β-Si3N4(0001) covered with NH2 (6.0 nm⁻²) and NH (6.0 nm⁻²), gain peak (mostly the Mo-N stretch of N bonded to Mo and Si) in the infrared difference spectrum (after less before, reacting groups only, field normal to the surface, 20 cm-1 line width) of the step N-H* + MoF6 → N-MoF5* + HF, 1.5 nm² per periodic cell; r2SCAN+rVV10 (remark: such values missed their lab check in r2SCAN+rVV10; other bonds also changed, which the equation doesn't show; the product may have lower forms); harmonic wavenumber 1107 cm-1
cubic yttrium sesquioxide, germanium–oxygen complex (Ge_Y–O_i), defect charge +2, C1 point symmetry; RPBE at r2SCAN's lattice; bond length O-O (at the defect) 1.421 Å
reaction Cu(P(CH3)3)(Cp)* → Cu(Cp)* + P(CH3)3* on Al-terminated θ-CuAl2(001) precovered with 2.7 CH3CH(CH2)CH3 per nm², slab cell with a surface area of 1.83 nm²; RPBE//rev-vdW-DF2 (remark: the surface itself rearranges; a bond is so stretched that an adsorbate may be little more than its pieces; the layer rearranges into a higher form than its reference, and a lower one may exist; the search may have missed a lower arrangement of the layer; the reactant is unbound in this method, so this means little); activation barrier from the adsorbed reactant 0.46 eV
osmium (Os) (P63/mmc), lithium diffusion by exchange with a vacancy, on the Os sublattice, in a pair with one Os vacancy; RPBE on r2SCAN geometries (remark: the same calculation in r2SCAN missed its lab check on differences between solutes); activation energy of diffusion with equilibrium vacancies 5.50 eV; activation energy of diffusion at a fixed vacancy concentration 2.43 eV
4H-carborundum, carbon–nitrogen complex (C_Si–N_C), 4H polytype, charge 0, spin 1/2, on the hexagonal site of C and the quasi-cubic site of Si, about Cs symmetry, nucleus: Si with 4 C at 1.87 to 1.90 Å, 2.66 Å from the atom with the most spin, mean of 2 alike; DD-PBE0 on HSE06 geometries (remark: the isotropic part lacks core polarization); isotropic ²⁹Si hyperfine coupling a -67.9 MHz; axial ²⁹Si hyperfine coupling b (A∥ = a + 2b) -3.65 MHz
gas-phase ion-pair formation e⁻ + NbF5(NMe3) → NbF5⁻ + NMe3⁺ + e⁻; ωB97M-V//ωB97X-D3(BJ) (remark: not checked against measurements); thermochemical threshold energy at 0 K 7.09 eV
bond cleavage in CH3CH2OH* yielding CH3CHOH* and H* on the (111) facet of Rh after preadsorption of 1.9 C5H4Et per nm², slab cell with a surface area of 1.57 nm²; harmonic transition-state theory on optB88-vdW//rev-vdW-DF2 (remark: the same calculation in rev-vdW-DF2 missed its lab check on clean surfaces' barriers); log10 of the forward rate constant in s⁻¹ (200 °C) 5.9; log10 of the forward rate constant in s⁻¹ (300 °C) 7.0; log10 of the forward rate constant in s⁻¹ (400 °C) 7.8; log10 of the backward rate constant in s⁻¹ (300 °C, per site at unit coverages) 7.4
fluorinated monoclinic HfO2(-111), with 18.3 F per nm², surface O atom (bonded to 3 Hf; 3.3 Å below the adsorbate-free surface's top heavy atom; one of 2 alike) beside intact adsorbed SiMe3(OMe), coverage 0.76 per nm²; r2SCAN+rVV10 (remark: the surface is metastable, as it has a lower form; a bond of the surface opens); shortest bond length O-Hf 2.05 Å; longest bond length O-Hf 2.12 Å
monoclinic zirconium(IV) oxide, barium atom occupying a zirconium lattice site, charge -1, spin 1/2, about C1 symmetry, nucleus: Zr with 7 O at 2.01 to 2.74 Å, 2.74 Å from the atom with the most spin; HSE (remark: this charge is never the stable one; the isotropic part lacks core polarization); axial ⁹¹Zr hyperfine coupling b (A∥ = a + 2b) 0.31 MHz
Ge(111), with one Cl on each top Ge atom, after adsorbing 4.8 Cl per nm², reaction HCl(g) → Cl(surface) + 1/2 H2(g), 1.25 nm² cell; HSE06//r2SCAN+rVV10 (remark: r2SCAN+rVV10 missed its lab check on metals; a rebuilt layer, which a real surface needn't reach); mean reaction energy (from zero up to this coverage) 0.10 eV
hydrogenated amorphous silicon carbonitride (SiCN:H) with 21% H (modelled as Si46N32C26H28), reaction Si-H + HCl → Si-Cl + H2 of one molecule with one Si-H bond, at one 1.49 Å bond picked as typical, with the attacked Si bonded to 1 H, 1 N and 2 C, and the leaving H to 1 Si; r2SCAN+rVV10 (remark: this method missed its lab check on reaction energies; the glass is a bond-switching model; other bonds change too; this glass's gap and easiest reactions may be those of defects); reaction energy (from the free gas and the empty glass, with the by-product removed to the gas, negative if favourable) -1.04 eV
α-cristobalite SiO2(101) surface with 4.9 single silanol groups per nm², those unreacted O-H bonds that were held in place (6 per cell) around the step O-SiH3* + H2O → O-SiH2(OH)* + H2 (earlier: SiH3(NiPr2) binds at O-H and loses NiPr2 as HNiPr2), 1.6 nm² per periodic cell; finite-field PBEsol (remark: not checked against measurements; each bond is taken as a local mode); summed infrared intensity of their stretches (before the step, field normal to the surface) 38 km/mol
wurtzite gallium mononitride, cadmium–silicon complex (Cd_Ga–Si_Ga), charge +1, spin 1/2, about C1 symmetry, nucleus: Si with 4 N at 1.74 to 1.80 Å, part of the defect, 3.92 Å from the atom with the most spin; HSE; net spin on the atom (in its Voronoi cell) -0.001 electrons
alpha-aluminum(III) oxide (R-3c), fluorine–magnesium complex (F_O–Mg_Al), charge -1, spin 1/2, about C1 symmetry, nucleus: F with 1 Al at 1.73 Å and 1 Mg at 1.94 Å, part of the defect, 2.62 Å from the atom with the most spin; r2SCAN on HSE06 geometries (remark: this charge is never the stable one); net spin on the atom (in its Voronoi cell) 0.161 electrons
fluorine substituting for oxygen in amorphous indium gallium zinc oxide (In:Ga:Zn = 1:1:2); HSE (remark: a learned potential made the glass; not checked against measurements; a lower hop is often missed; one hop doesn't show how mobile it is; the sites that gave a value needn't be typical); standard deviation over sites of the lowest single-hop barrier (charge +1, F moves to another place) 0.45 eV
niobium trialuminide (NbAl3) (I4/mmm), D0₂₂, shear (001)/[110], all other stress components relaxed; r²SCAN (remark: past the first instability in r2SCAN); strain normal to the plane (at 21% shear strain) 3.5 %; strain normal to the plane (at 24.5% shear strain) 4.7 %; strain normal to the plane (at 28% shear strain) 5.9 %
cyclo[C(O)CCHCHCHCH] adsorbed on Ir(100); RPBE//rev-vdW-DF2 (remark: the same calculation in rev-vdW-DF2 missed its lab check); formation energy (against H2O(g), CH4(g) and H2(g)) 8.14 eV
W on the Al site at the Σ3 (111)[1-10] symmetric tilt grain boundary of CsCl-type RuAl, segregant areal density 6.49 nm^-2; PBEsol + Landauer transport (remark: the same calculation in r2SCAN missed its lab check on pure metals' clean boundaries; the solute hardly binds there; the solute's site lies off the boundary plane; may not be converged); specific resistance added to the clean boundary's 1.05 fΩ m²; specific resistance 2.54 fΩ m²; mean electron reflection probability 77.9 %; Landauer conductance per area 0.3062 ×10¹⁵ S/m²
gaseous GaH3(PMe3), name: trihydrido(trimethylphosphine)gallium; G0W0@ωB97X-D3(BJ)//ωB97X-D3(BJ) (remark: not checked against measurements); binding energy of occupied level 2 (counted from the highest, with levels of like energy grouped) 9.8 eV; binding energy of occupied level 3 (counted from the highest, with levels of like energy grouped) 12.8 eV; binding energy of occupied level 4 (counted from the highest, with levels of like energy grouped) 14.3 eV; binding energy of occupied level 5 (counted from the highest, with levels of like energy grouped) 14.5 eV; binding energy of occupied level 6 (counted from the highest, with levels of like energy grouped) 15.0 eV; binding energy of occupied level 7 (counted from the highest, with levels of like energy grouped) 15.7 eV
amorphous Ta2O5 with 4.7 OH groups/nm², surface Ta atom (bonded to 5 O, and to O of the adsorbate; 1.9 Å below the adsorbate-free surface's top heavy atom) beside reacted acetic acid (split into C2H3O2 (on Ta) and H (on O)), θ = 0.79 nm⁻²; HSE06 ΔSCF on r2SCAN+rVV10 geometries (remark: its lab check passed, but had no case like this; one small patch, and a learned potential made the glass; the surface is metastable, as it has a lower form; its calibration, in a metal, may not carry over; other products may be lower; less sure for a transition metal in a compound); core-level Ta 4f7/2 binding energy (from the vacuum level of the adsorbate-free surface, calibrated to one measured line) 31.29 eV
fragmentation of gaseous Sb(NCO)3 into Sb(NCO)2 and NCO⁻ upon electron capture; PBE0-D3(BJ)//ωB97X-D3(BJ) (remark: not checked against measurements); thermochemical threshold energy at 0 K -0.07 eV
wurtzite ZnO (P63mc), Mo on Zn's site, net spin 1 μB at charge +3 and 2 μB at charge +2; HSE; transition level above valence band (+3/+2) 1.10 eV; transition level below conduction band (+3/+2) 1.44 eV
periclase (magnesium monoxide), fluorine–scandium complex (F_O–Sc_Mg), charge +1, spin 1/2, about C2v symmetry, nucleus: O with 6 Mg at 2.09 to 2.10 Å, 4.7 Å from the atom with the most spin, mean of 2 alike; r2SCAN on HSE06 geometries (remark: in a test radical the isotropic part was over 25% off the all-electron value); isotropic ¹⁷O hyperfine coupling a -1.91 MHz; axial ¹⁷O hyperfine coupling b (A∥ = a + 2b) -0.20 MHz
Fe_6 cluster adsorbed on Co(0001), unreacted with the surface; r2SCAN+rVV10 (remark: this method missed its lab check); energy of the heaped or upright form less the flat-lying form 0.22 eV